Computed values

NaO (sodium peroxide) (P63/mmc) was studied in LDA, where its lowest q = 0 optical phonon frequency ν_opt (minus sign if imaginary) equals 111.2 1/cm, its mean high-frequency relative permittivity equals 2.744, its polarization-averaged long-wavelength refractive index equals 1.657 and its refractive index difference ne − no equals 0.206.
ordered Mg0.4Cd0.6S0.2Se0.8 (R3m) (+0.75% biaxial strain in the (0001) plane) was studied in PBEsol, where its lowest q = 0 optical phonon frequency ν_opt (minus sign if imaginary) equals 25.23 1/cm.
Within PBEsol, CaPRu2Si (I4mm) is found to have a lowest q = 0 optical phonon frequency ν_opt (minus sign if imaginary) of 174.9 1/cm, a 300 K lattice-scattering resistivity in the basal plane of 26.57 uOhm cm, a c-axis electron-phonon resistivity at 300 K of 21.78 uOhm cm, a dimensionless electron–phonon coupling λel-ph of 0.357 and a mean free path of electrons at 300 K of 6.309 nm.
Within PBEsol, HgZn3Se3Te (Pmm2) is found to have a lowest q = 0 optical phonon frequency ν_opt (minus sign if imaginary) of 28.49 1/cm.
Within PBEsol, Al2CuPt (Cmmm) (remark: doubtful: it relaxed to a cell whose proportions differ from the given one's by over 8%) is found to have a lowest q = 0 optical phonon frequency ν_opt (minus sign if imaginary) of 95.27 1/cm.
Within r2SCAN, AlInN2 (P-4m2) (+1% uniaxial strain along [100]) is found to have a lowest q = 0 optical phonon frequency ν_opt (minus sign if imaginary) of 211.0 1/cm, a mean high-frequency relative permittivity of 5.685 and a polarization-averaged long-wavelength refractive index of 2.384.
Within PET-OMAD-S+D3(BJ) (machine-learned potential), WCl6 (R-3) (at 4 GPa) is found to have a lowest q = 0 optical phonon frequency ν_opt (minus sign if imaginary) of 103.2 1/cm.
Within HSEsol, BaO3W (Pm-3m) is found to have a lowest q = 0 optical phonon frequency ν_opt (minus sign if imaginary) of 131.2 1/cm.
Within PBEsol, LaSr (P-6m2) is found to have a lowest q = 0 optical phonon frequency ν_opt (minus sign if imaginary) of 54.52 1/cm.
Within PET-OMAD-S (machine-learned potential), GeTiW (P4/nmm) is found to have a lowest q = 0 optical phonon frequency ν_opt (minus sign if imaginary) of 73.63 1/cm.
Within PBEsol, Zr4Si2CN (P-3m1) (on the lattice of Ti4Si2CN) is found to have a lowest q = 0 optical phonon frequency ν_opt (minus sign if imaginary) of 118.7 1/cm.
Within BEEF-vdW, As4B3Sb (P-4m2) is found to have a lowest q = 0 optical phonon frequency ν_opt (minus sign if imaginary) of -78.06 1/cm.
EuGe2-type barium disilicide was studied in LDA, where its lowest q = 0 optical phonon frequency ν_opt (minus sign if imaginary) equals 147.0 1/cm.
CaCdSi (P63/mmc) was studied in HSE06, where its lowest q = 0 optical phonon frequency ν_opt (minus sign if imaginary) equals -74.75 1/cm.
ordered In0.25Ga0.75P0.25Sb0.75 (Amm2) was studied in PET-MAD-S 1.6 (machine-learned potential), where its lowest q = 0 optical phonon frequency ν_opt (minus sign if imaginary) equals 30.57 1/cm, its mean phonon thermal conductivity κph at a temperature of 300 K equals 7.586 W/m-K and its average κL at 300 K (isotopically pure) equals 7.663 W/m-K.
Within HSE03, CoNb2 (I4/mcm) is found to have a lowest q = 0 optical phonon frequency ν_opt (minus sign if imaginary) of 131.8 1/cm.